First-principles data

Formula; Symmetry; System; Method; Remark; Result
In2SeS; -; neutral In vacancy (next to 1 In, 2 S and 1 Se) in a sheet, 32-atom cell; r2SCAN+D3(BJ)-ATM; doubtful; work function 6.23 eV
NaCd₄P₃(112̄0) surface; R3̄m, #166; 4.3-Å-thick slab; GGA-PBEsol; -; electron affinity 2.89 eV
V2MoSe6; C2/m; sheet, 1 layer; rVV10; doubtful: the average over energy may be far from the value at the Fermi level itself, and can even change the other way; density of states within about 0.2 eV of the Fermi level 0.385 states/eV per atom
TaWMo₂Se₈; Imm2, #44; -; rMS-RPBEl; -; density of states within about 0.4 eV of the Fermi level 0.271 states/eV per atom